Calculated properties

Crystal  Space group  Functional  Result
Y2Zr3Sn4  P21/c  r²SCAN  Y 4d orbital occupancy per atom 2.1; centroid of the occupied Y 4d PDOS (E_F = 0) -1.89 eV; Zr 4d orbital occupancy per atom 3.1; centroid of the occupied Zr 4d PDOS (E_F = 0) -1.60 eV; Sn 5s orbital occupancy per atom 1.3; centroid of the occupied Sn 5s PDOS (E_F = 0) -7.69 eV
tetragonal Nb2Rh2GaSb (niobium rhodium gallium antimonide)  I-42d, #122  r²SCAN  Nb 4d orbital occupancy per atom 4.1; centre of gravity of the occupied Nb 4d states with respect to the top of the valence band -2.21 eV; Rh 4d orbital occupancy per atom 8.2; centre of gravity of the occupied Rh 4d states with respect to the top of the valence band -3.19 eV; Ga 4s orbital occupancy per atom 1.2; centre of gravity of the occupied Ga 4s states with respect to the top of the valence band -6.43 eV
tetragonal Ta5Si3  -  r²SCAN  Ta 5d orbital occupancy per atom 4.2; centroid of the occupied Ta 5d PDOS (E_F = 0) -2.99 eV; Si 3p orbital occupancy per atom 2.9; centroid of the occupied Si 3p PDOS (E_F = 0) -4.50 eV
orthorhombic HgPdRh2O6 (mercury palladium rhodium oxide)  Cmmm, #65  r²SCAN  Hg 5d orbital occupancy per atom 9.9; centroid of the occupied Hg 5d PDOS (E_F = 0) -5.64 eV; Pd 4d orbital occupancy per atom 8.4; centroid of the occupied Pd 4d PDOS (E_F = 0) -2.58 eV; Rh 4d orbital occupancy per atom 7.0; centroid of the occupied Rh 4d PDOS (E_F = 0) -3.04 eV